Computed values

Lu2O2(SO4) (space group C2/c)
functional: r²SCAN
electrons per atom (filled shells, O 2p): 4.9
band centre from the valence band top (filled shells, O 2p): -3.04 eV

Hf2Fe3Ir (space group P6_3/mmc)
functional: r²SCAN
electrons per atom (filled shells, Hf 5d): 3.2
band centre from the Fermi level (filled shells, Hf 5d): -2.53 eV
electrons per atom (filled shells, Fe 3d): 6.7
band centre from the Fermi level (filled shells, Fe 3d): -2.58 eV
electrons per atom (filled shells, Ir 5d): 8.0
band centre from the Fermi level (filled shells, Ir 5d): -3.70 eV

La2Cu7Al (space group P-4m2)
functional: r²SCAN
electrons per atom (filled shells, La 5d): 2.4
band centre from the Fermi level (filled shells, La 5d): -2.48 eV
electrons per atom (filled shells, La 4f): 0.2
band centre from the Fermi level (filled shells, La 4f): -1.93 eV
electrons per atom (filled shells, Cu 3d): 9.7
band centre from the Fermi level (filled shells, Cu 3d): -3.16 eV

BaY(BO3)2 (space group R-3)
functional: r²SCAN
electrons per atom (filled shells, Ba 5p): 5.9
band centre from the Fermi level (filled shells, Ba 5p): -10.64 eV
electrons per atom (filled shells, Y 4d): 1.2
band centre from the Fermi level (filled shells, Y 4d): -3.21 eV
electrons per atom (filled shells, B 2p): 1.0
band centre from the Fermi level (filled shells, B 2p): -4.11 eV